a-In–Ga–Zn–O with cation ratio In:Ga:Zn = 1:3:2, Zn atom (bonded to 4 O; 2.81 Å from the defect) at an O vacancy (charge +2; the missing O was bonded to 2 Ga; nearest metals Ga at 1.6 Å, Ga at 2.7 Å, Zn at 2.8 Å, Ga at 3.1 Å and In at 3.5 Å) | r²SCAN (remark: such values missed their lab check; a learned potential made the glass; includes a lasting rearrangement of the glass) | C_Q (e²qQ/h) of ⁶⁷Zn 24.2 MHz | quadrupolar asymmetry parameter ηQ 0.69
t-phase Hf0.5Zr0.5O2 (P42/nmc) with 3.12% Zn (cation-site basis) and 1.56% compensating O vacancies (O-site basis), coherent with the (111) plane of the polar phase at +2% biaxial strain, in its own most stable orientation, one SQS supercell (Zr16Hf15ZnO63) | PBEsol (remark: not checked against measurements; the tetragonal cell is distorted, and is tetragonal only on average) | computed energy gap (counting any defect levels) 4.05 eV
reaction Rh(EtCp)(chd)* → Rh(cyclo[CH2CHCHCHCHCH])(EtCp)* + H* on Rh(211) precovered with 7.9 O per nm², 1.78 nm² cell, chd: 1,3-cyclohexadiene | harmonic transition-state theory on optB88-vdW//rev-vdW-DF2 (remark: the same calculation in rev-vdW-DF2 missed its lab check on clean surfaces' barriers; the layer rearranges into a higher form than its reference, and a lower one may exist; may be too fast, as any rise to the separated fragments isn't counted) | log10 of the reactive uptake coefficient at 300 °C, excluding site blocking by the layer -3.7
amorphous oxide of In and Ga in the atomic ratio 1:2, O atom (bonded to 1 In and 2 Ga; 3.10 Å from the defect) (the higher in coupling of 2 such) at an O vacancy (charge 0; the missing O was bonded to 2 In and 1 Ga; nearest metals Ga at 1.4 Å, In at 2.1 Å, In at 2.5 Å, Ga at 2.9 Å and Ga at 3.3 Å) | r²SCAN (remark: such values missed their lab check; a learned potential made the glass) | ¹⁷O quadrupolar coupling constant C_Q 4.26 MHz | quadrupolar asymmetry parameter ηQ 0.72
amorphous InGaZnO4 slab bearing 6.9 OH per square nanometer of surface, band of the rock of SiH2 bonded to N and O (one mode per cell) at the reacting site before the step O-H* + O-SiH2(NEt2)* → (O)2SiH2* + HNEt2 (earlier: SiH2(NEt2)2 binds at O-H and loses NEt2 as HNEt2), 1.2 nm² per periodic cell | r2SCAN+rVV10 (remark: one small patch, and a learned potential made the glass) | share of the assigned vibration in the band 56 %
silicon (100)-(2×1) surface whose dimers each carry one NH2 and one H, with NH2 always on the same side of the row, etch step (*Si)2(*SiH)Si(NH2) + H2O(g) + H2O(g) → (*Si)2Si(NH2)(OH) + *SiH2 + H2O(g) (H2O breaking the Si-Si dimer bond, with a second H2O as the proton's relay), A_cell = 1.18 nm² | rev-vdW-DF2//r2SCAN+rVV10 (remark: r2SCAN+rVV10 missed its lab check on barriers; the saddle may be that of another motion) | ΔE‡ relative to the adsorbed reactants 1.66 eV | transition-state energy relative to the separated reactants 0.56 eV | backward barrier from the surface-bound products 1.92 eV
hydroxylated wurtzite ZnO(0001) (5.6 bridging OH/nm²), O atom (in HO2; bonded to H and O, and to Zn of the surface; donating an H bond to O) of the adsorbed product of the step OH* + H2O2 → OOH* + H2O, coverage 0.92 × 10¹⁴ cm⁻² | PBEsol ΔSCF on r2SCAN+rVV10 geometries (remark: not checked against measurements; the slab has an unscreened polarization field; the product may have lower forms; less sure, as electrons probably drifted into a level that the hole pulls down) | shift in oxygen 1s binding energy from that of oxygen bonded to hydrogen and oxygen in H2O2 vapor -5.21 eV
bixbyite In2O3, substitutional Ru impurity at the In site, In site in a shell of 6 O, mean radius 2.18 Å, charge states +2 and +1 with net moments of 3 μB and 2 μB respectively | DD-r2SCAN | offset ΔQ of the potential energy curve minima for charge states +2 and +1 1.50 amu^½ Å | largest shift in atomic position between the relaxed +2 and +1 charge states 0.10 Å